When the reaction GeH3SiH3(g) → GeH3* + SiH3* (dissociative adsorption) at the two atoms of one dimer (bare Si and bare Si) on otherwise Cl-covered Si(001)-2×1 (2.36 nm² cell) is calculated with r2SCAN+rVV10, the saddle-point distance R(Ge···Si) of the bond formed in the reaction is 2.63 Å, the dTS(Si-Si) for the new bond is 2.97 Å, the saddle-point distance R(Ge···Si) of the bond broken in the reaction is 2.58 Å and the lower bound on the magnitude of the unstable-mode frequency at the transition state is 317 cm⁻¹.